Q: What does PBE0-D3(BJ)//ωB97X-D3(BJ) give for the gas-phase dissociative ionization e⁻ + Si2H5(NiPr2) → SiH3SiHN(CH(CH3)2)2 + H⁺ + 2 e⁻ (parent molecule: (diisopropylamino)disilane) (remark: not checked against measurements)?
A: The thermochemical threshold at 0 K is 17.05 eV.

Task: estimate the PBE0-D3(BJ)//ωB97X-D3(BJ) result for the gas-phase dissociative ionization e⁻ + MoO(NMe2)2 → MoO(NMe2)⁺ + NMe2 + 2 e⁻ (remark: not checked against measurements).
Answer: thermochemical threshold at 0 K 10.25 eV

Task: estimate the CCSD(T)//ωB97X-D3(BJ) result for the dissociative attachment process e + IrCl3 → Cl + IrCl2⁻ in the gas phase (remark: not checked against measurements).
Answer: thermochemical threshold at 0 K -0.67 eV

Q: What does PBE0-D3(BJ)//ωB97X-D3(BJ) give for the dissociative attachment process e + AuF3 → F + AuF2⁻ in the gas phase (remark: not checked against measurements)?
A: The thermochemical threshold at 0 K is -2.38 eV.

Q: What does ωB97M-V//ωB97X-D3(BJ) give for formation of rearranged O2CH⁺ from Mo(O2CH) by electron impact in the gas phase (other products: Mo + 2e⁻) (remark: not checked against measurements)?
A: The thermochemical threshold at 0 K is 11.24 eV.

Task: estimate the ωB97M-V//ωB97X-D3(BJ) result for dissociative electron attachment to gas-phase SiCl3(NSi2H6) yielding Cl⁻ and SiCl2(NSi2H6) (remark: not checked against measurements).
Answer: thermochemical threshold at 0 K 1.28 eV

Task: estimate the PBE0-D3(BJ)//ωB97X-D3(BJ) result for the ionizing electron–Co(CO)(NO) collision in the gas phase that yields the Co(CO) cation, a neutral NO fragment and 2 free electrons (remark: not checked against measurements).
Answer: thermochemical threshold at 0 K 8.96 eV

Task: estimate the PBE0-D3(BJ)//ωB97X-D3(BJ) result for the dissociative attachment process e + MoCl3Br → Br + MoCl3⁻ in the gas phase (remark: not checked against measurements).
Answer: thermochemical threshold at 0 K 0.45 eV

Q: What does ωB97M-V//ωB97X-D3(BJ) give for the gas-phase dissociative electron attachment e⁻ + TiCl4(NCMe) → TiCl3(NCMe)⁻ + Cl (NCMe: acetonitrile) (remark: not checked against measurements)?
A: The thermochemical threshold at 0 K is 1.33 eV.

Task: estimate the B2GP-PLYP-D3(BJ)//ωB97X-D3(BJ) result for the gas-phase dissociative electron attachment e⁻ + Mg(NMe2)(OH) → Mg(OH) + NMe2⁻ (remark: not checked against measurements).
Answer: thermochemical threshold at 0 K 2.38 eV

Q: What does ωB97M-V//ωB97X-D3(BJ) give for the gas-phase dissociative electron attachment e⁻ + MgCl(OiPr) → Mg(OiPr) + Cl⁻ (remark: not checked against measurements)?
A: The thermochemical threshold at 0 K is 1.28 eV.

Task: estimate the B2GP-PLYP-D3(BJ)//ωB97X-D3(BJ) result for the gas-phase dissociative ionization e⁻ + TaF5(thf) → TaF4(thf) + F⁺ + 2 e⁻ (thf: tetrahydrofuran) (remark: not checked against measurements).
Answer: thermochemical threshold at 0 K 23.77 eV